DFT results

V₂NSb (P6₃/mmc, No. 194), on the lattice of V2NAs
functional: MS-PBEl
density of states within about 0.2 eV of the Fermi level: 0.965 states/eV per atom

V2Co3Ni (Cmmm), at 2.5 GPa
functional: r2SCAN+rVV10
density of states within about 0.2 eV of the Fermi level: 1.101 states/eV per atom

AuAl (Pm3̄m, No. 221)
functional: LDA
density of states within about 0.2 eV of the Fermi level: 0.356 states/eV per atom
mean Fermi velocity: 10.28 10⁵ m/s

Sr₂Mg₂HfScAu₄ (C222, No. 21), on the lattice of Sr2Mg2HfScPt4
functional: r2SCAN+rVV10
density of states within about 0.2 eV of the Fermi level: 0.855 states/eV per atom

NiAg5 (Cmmm), -0.75% biaxial strain in the (001) plane
functional: PBEsol
density of states within about 0.2 eV of the Fermi level: 0.390 states/eV per atom
energy relative to the unstrained cell: 0.565 meV/atom
mean in-plane stress, positive in tension: -0.781 GPa

Mg₃Cu₂In (P4/mmm, No. 123)
functional: HSE06
density of states within about 0.2 eV of the Fermi level: 0.268 states/eV per atom

TaSe2 (R-3m), +2.25% shear strain between [1-100] and [11-20]
functional: HSE06+D3(BJ)
density of states within about 0.2 eV of the Fermi level: 0.415 states/eV per atom
mean Fermi velocity: 6.495 10⁵ m/s
energy relative to the unstrained cell: 2.110 meV/atom
shear stress: 1.478 GPa

Ni₂CuAl (P4/mmm, No. 123)
functional: PBEsol
density of states within about 0.2 eV of the Fermi level: 0.259 states/eV per atom
mean Fermi velocity: 4.478 10⁵ m/s
shear modulus (Hill average): 91.38 GPa
Young's modulus (Hill average): 236.1 GPa
elastic constant C11: 277.3 GPa
elastic constant C12: 126.5 GPa